Simulation summary

[HSE06 hybrid DFT] 3C-SiC (F-43m), C on Si's site next to O on C's site, in its lowest form at each charge (remark: not checked against measurements): change in defect formation energy at -1.5% volumetric strain under hydrostatic deformation, charge state +2, Fermi level at the VBM = -194 meV, change in defect formation energy at +1.5% volumetric strain under hydrostatic deformation, charge state +2, Fermi level at the VBM = 185 meV, ΔEf at -2% biaxial strain in the (001) plane, lowest-energy defect orientation, q = +2, EF = E_VBM = -200 meV, ΔEf at +2% biaxial strain in the (001) plane, lowest-energy defect orientation, q = +2, EF = E_VBM = 601 meV, change in defect formation energy at -1% strain under uniaxial stress along [110] for charge state +2, most favorable orientation, Fermi level at the VBM = -34 meV, change in defect formation energy at +1% strain under uniaxial stress along [110] for charge state +2, most favorable orientation, Fermi level at the VBM = 82 meV
[HSE06 hybrid DFT] m-HfO2, Ag interstitial defect, in its lowest form at each charge (remark: not checked against measurements): change in defect formation energy at -1.5% volumetric strain under hydrostatic deformation, charge state +3, Fermi level at the VBM = 224 meV, change in defect formation energy at +1.5% volumetric strain under hydrostatic deformation, charge state +3, Fermi level at the VBM = -270 meV, change in defect formation energy at -2% biaxial strain in the (001) plane for charge state +3, with the Fermi level at the VBM = 345 meV, change in defect formation energy at +2% biaxial strain in the (001) plane for charge state +3, with the Fermi level at the VBM = -456 meV, change in defect formation energy at -1% strain under uniaxial stress along [100], charge state +3, Fermi level at the VBM = 41 meV, change in defect formation energy at +1% strain under uniaxial stress along [100], charge state +3, Fermi level at the VBM = -50 meV